* Li3Pd4Sb [Im-3m, No. 229], start: HSE06: G0W0 from HSE06 with spin-orbit coupling energy margin of the topological classification (G0W0) 0.07 eV
* Si2Se [Pmmn, No. 59], start: HSE06: G0W0 from HSE06 with spin-orbit coupling energy margin of the topological classification (G0W0) 0.59 eV, signed inversion gap at the G0W0 level (negative when bands are inverted) 0.59 eV
* Ni4Au2Si7 [C2/m, No. 12]: G0W0 from HSE06 with spin-orbit coupling energy margin of the topological classification (G0W0) 0.02 eV
* TiRuSi [Pnma, No. 62], start: r²SCAN: G0W0's levels and their symmetry (from r2SCAN, with HSE06's spin-orbit coupling) energy margin of the topological classification (G0W0) 0.38 eV, signed inversion gap at the G0W0 level (negative when bands are inverted) 0.38 eV
* rhombohedral Sb2Te3 [R-3m, No. 166], start: HSE06: G0W0 from HSE06 with spin-orbit coupling energy margin of the topological classification (G0W0) 0.15 eV, signed inversion gap at the G0W0 level (negative when bands are inverted) -0.15 eV
* zinc-blende GaBi [F-43m], start: HSE06: G0W0 from HSE06 with spin-orbit coupling energy margin of the topological classification (G0W0) 1.85 eV, signed inversion gap at the G0W0 level (negative when bands are inverted) -1.85 eV